Simulation summary

According to DD-RSH-CAM with spin-orbit coupling, GeSiO4 (Cmmm) has a theoretical Eg of 6.9 eV.

According to HSE, SnIn₂HgP₄ (I-42m, tetragonal) has a theoretical Eg of 0.9 eV.

According to GGA-PBEsol, KAu2In3 (P6/mmm) has a theoretical Eg of 0.0 eV.

According to HSE, Hf2FeNiAs2 (I-42d) has a theoretical Eg of 1.2 eV.

At the HSE level, MgSb₂O₄ (P4₂/mbc, tetragonal) shows a theoretical Eg of 3.4 eV.

According to HSE, (OF2)(SF6) (Cm) has a theoretical Eg of 6.3 eV.

According to HSE, Cu₂Pb₅Se₆ (R-3m, rhombohedral) (remark: without spin-orbit coupling) has a theoretical Eg of 0.3 eV.

At the HSE level, InNd₄K₃Te₈ (R-3m, rhombohedral) (remark: 4f levels left out) shows a theoretical Eg of 1.2 eV.

According to HSE, half-Heusler TiPtGe (F-43m) has a theoretical Eg of 1.6 eV.

According to HSE, Ag₃LiSi₂O₆ (P2₁, monoclinic) has a theoretical Eg of 2.3 eV.

According to HSE, In₅Tl₆Cs₇ (R3c, rhombohedral) has a theoretical Eg of 0.7 eV.

At the HSE level, K2Hf4Mo3Si3O24 (C2) shows a theoretical Eg of 4.1 eV.

At the HSE level, BiTlO₂ (Pm, monoclinic) shows a theoretical Eg of 1.7 eV.

At the HSE level, NaSbSe₂ (R-3m, rhombohedral) shows a theoretical Eg of 1.1 eV. As measured, NaSbSe2 (Fm-3m) has a band gap of 1.3 eV (298 K, approximate).

According to HSE, MoInO₃ (R-3, rhombohedral) has a theoretical Eg of 2.0 eV.

At the HSE level, B₂P₂H₇F₃ (P1, triclinic) shows a theoretical Eg of 6.9 eV.